At the rev-vdW-DF2 level, ordered Sn0.5Ge0.5Se0.5Te0.5 in R3m, no. 160 shows a B0 of 35 GPa.